Simulation summary

Calculations on body-centered cubic V with revTPSS yield a DOS within ~0.4 eV of E<sub>F</sub> of 1.633 states/eV per atom.
With r²SCAN, we obtain for neutral Al<sub>Nb</sub> in Al<sub>4</sub>Nb<sub>2</sub>Y in I4/mmm, tetragonal (28-atom supercell, elemental reference states) a formation energy of 0.61 eV.
With DFT-LDA, we obtain for GaAlSb<sub>2</sub>O<sub>8</sub> in Cm, monoclinic a calculated E<sub>gap</sub> of 1.87 eV.
With r2SCAN+rVV10, we obtain for Ni<sub>B</sub> in BaBOF<sub>3</sub> in P2<sub>1</sub>/c, monoclinic (1 out of 8) a calculated max. energy gap near E<sub>F</sub> of 4.661 eV and a calculated HOMO-LUMO gap of 1.746 eV.
With GGA-PBEsol, we obtain for Ga<sub>2</sub>PdSr(11-20) in R-3m, rhombohedral (10.8-Å-thick slab) a DOS within ~0.2 eV of E<sub>F</sub> of 0.741 states/eV per atom.
Calculations on the (110) surface of Co5InAl4 in P4/mmm (4.0 Å film) with r²SCAN (remark: doubtful) yield a specific surface energy of 1.90 J m-2.
Calculations on famatinite-type Ga<sub>3</sub>InN<sub>4</sub>(100) (6.9-Å-thick slab) with r²SCAN yield an ionization potential (IP) of 5.04 eV.
Calculations on SnZrHf<sub>2</sub>S<sub>8</sub> in C2/m, monoclinic with r2SCAN+D3(BJ)-ATM+SOC yield an electron band mass of 0.57 m₀.
Calculations on Al<sub>2</sub>Au<sub>2</sub>Sr(100) in I4/mmm, tetragonal (8.6-Å-thick slab) with v2-sregTM yield an E<sub>vac</sub> − E<sub>F</sub> of 3.75 eV.
With GGA-PBEsol, we obtain for the (110) surface of RhAuCuZn in F-43m (8.5 Å film) a specific surface energy of 1.63 J m-2.
Calculations on Te<sub>Si</sub> in cubic perovskite SrSiO<sub>3</sub> (1 out of 8) with HSE yield a calculated max. energy gap near E<sub>F</sub> of 5.061 eV and a calculated HOMO-LUMO gap of 5.061 eV.
With GGA-PBEsol, we obtain for Ag<sub>Ni</sub> in NiRh<sub>2</sub>YB in P2/m, monoclinic (1 out of 6) a cell parameter a of 4.022 angstrom, a length of lattice vector b of 4.155 angstrom, a unit-cell parameter c of 4.157 angstrom, a ⟨d⟩ from the doped site to its 2 NNs of 2.203 angstrom and a ΔV<sub>atom</sub>/V<sub>atom</sub> of 1.830 %.
With PET-MAD-S 1.6 (machine-learned potential), we obtain for BaTiRhP₂ in I-4m2, tetragonal (remark: without LO-TO splitting) a highest-frequency Γ mode without LO–TO splitting of 372 cm^-1.
With PET-OMat-S (machine-learned potential), we obtain for Rh<sub>3</sub>PdCr<sub>12</sub> in Fm-3, cubic an E<sub>f</sub> of 0.10 eV atom⁻¹.
With r2SCAN-L, we obtain for La<sub>Ba</sub> (site 2 of 2) in Fe<sub>2</sub>NbBa<sub>3</sub>O<sub>9</sub> in P-3m1, trigonal (16.7% La-doped) (remark: doubtful: the cells may differ in a second way, such as a distortion that only some of them made, so their differences needn't come from the stated change) a DOS within ~0.4 eV of E<sub>F</sub> of 0.204 states/eV per atom, a spin polarization near E<sub>F</sub> of -94.84 %, a M<sub>tot</sub> per cell of 13 μB and a highest spin magnetic moment among all atomic sites of 3.692 μB.
Calculations on W<sub>3</sub>Ti(010) in Immm, orthorhombic (6.6-Å-thick slab) with HSE yield an E<sub>vac</sub> − E<sub>F</sub> of 4.90 eV.
Calculations on Al<sub>5</sub>Cu<sub>3</sub>Co(100) in I-4m2, tetragonal (6.0-Å-thick slab) with r²SCAN (remark: doubtful) yield a specific surface energy of 1.16 J m-2.
Calculations on Mg<sub>2</sub>STe(110) in I-42d, tetragonal (4.3-Å-thick slab) with TPSS yield an ionization potential (IP) of 6.19 eV.
With HSE, we obtain for S<sub>I</sub> (site 3 of 6) in ReI<sub>3</sub> in P2<sub>1</sub>/m, monoclinic (1 out of 18) (remark: doubtful: it includes the strain energy of another functional's geometry) a ΔE<sub>sub</sub> of 1.01 eV.
With r2SCAN+SOC, we obtain for In substituting for Al in Ni2Cu3Al3 in P-62m (1 in 9) (remark: doubtful: it includes the strain energy of another functional's geometry) a ΔE<sub>sub</sub> of 1.25 eV.
Calculations on NiY<sub>6</sub>Sb<sub>2</sub> in P-62m, hexagonal with HSE yield a DOS within ~0.4 eV of E<sub>F</sub> of 0.577 states/eV per atom, a spin polarization near E<sub>F</sub> of 5.64 % and a highest spin magnetic moment among all atomic sites of 0.450 μB.
With r²SCAN, we obtain for Ga<sub>2</sub>Ca<sub>3</sub>Ge<sub>2</sub>(010) in Immm, orthorhombic (8.9-Å-thick slab) a mean nearest-neighbor separation of 2.716 angstrom, a film thickness measured between the outermost atomic centers of 6.809 angstrom and a smallest interatomic separation of 2.430 angstrom.
With PET-MAD-S 1.6 (machine-learned potential), we obtain for a neutral La-on-Zn antisite in La3Zn2Ga in Cmmm (24-atom cell, from the pure elements) a formation energy of 0.89 eV.
Calculations on CaLa5 in P4/mmm with HSE (remark: doubtful: it includes the strain energy of another functional's geometry) yield an E<sub>f</sub> of 0.02 eV atom⁻¹.
With GGA-PBEsol, we obtain for the (100) surface of Ti3SnC in P4/mbm (5.9 Å film) an E<sub>vac</sub> − E<sub>F</sub> of 2.90 eV.
Calculations on Sn<sub>4</sub>Co(010) in Ccce, orthorhombic (5.7-Å-thick slab) with HSE (remark: doubtful) yield a DOS within ~0.2 eV of E<sub>F</sub> of 0.505 states/eV per atom.
Calculations on V<sub>2</sub>TiC(010) in Cmcm, orthorhombic (4.3-Å-thick slab) with rMS-RPBEl (remark: doubtful: it includes the strain energy of another functional's geometry) yield a specific surface energy of 2.58 J m-2.
With r²SCAN, we obtain for Cd<sub>Mg</sub> (site 2 of 2) in Zn<sub>3</sub>Mg<sub>5</sub>O<sub>8</sub> in I4/mmm, tetragonal (1 out of 10) a calculated max. energy gap near E<sub>F</sub> of 2.059 eV and a calculated HOMO-LUMO gap of 2.059 eV.
Calculations on a sheet of AlGaSe<sub>3</sub> in Cmc2<sub>1</sub>, orthorhombic (thickness 1 layer) with HSE06+D3 yield a calculated lowest direct band-gap energy E<sub>dir</sub> of 3.022 eV.
Calculations on W<sub>Pu</sub> in fluorite-type PuH<sub>2</sub> (1 out of 8) with GGA-PBEsol (remark: not the ground state) yield a ΔE<sub>sub</sub> of 2.07 eV.
Calculations on neutral Va<sub>N</sub> (site 2 of 3) in NbHf<sub>6</sub>C<sub>4</sub>N<sub>3</sub> in Cm, monoclinic (42-atom supercell, elemental reference states) with GGA-PBEsol (remark: doubtful) yield a formation energy of 2.52 eV.
With r2SCAN+D3(BJ), we obtain for SnSb<sub>3</sub>Te<sub>6</sub> in Cm, monoclinic a cell parameter a of 20.76 angstrom, a length of lattice vector b of 4.244 angstrom, a unit-cell parameter c of 7.386 angstrom, a mass per unit volume of 6.424 g/cm^3, a mean nearest-neighbor separation of 3.007 angstrom and an interaxial angle β in the conventional cell of 96.98 °.